DFT results

r²SCAN predicts that the Si_C defect near the SiO₂/4H-SiC(112̄0) interface after nitridation of the SiO₂ (4-fold Si-coordinated site in 4H-SiC, 3.8 Å away from interface 2) (remark: one site in one model; the same calculation in HSE06 missed its lab check) has a position of the +1/0 charge transition level relative to the valence-band maximum of 4H-SiC of 0.17 eV.
r²SCAN predicts that interstitial oxygen near the 4H-SiC(0001)/Al₂O₃ interface (0.4 Å into the amorphous Al2O3 from interface 2, the C face, (000-1), of 4H-SiC against Al2O3, bonded to 1 C + 2 Si at charge +2, bonded to 1 Al + 1 C at charge -2) (remark: one site in one model; includes a wider rearrangement of the stack; involves a charge that breaks a bond of the interface's own; not converged with the cell's size; the same calculation in HSE06 missed its lab check) has a position of the 0/-2 charge transition level relative to the valence-band maximum of 4H-SiC of 0.55 eV.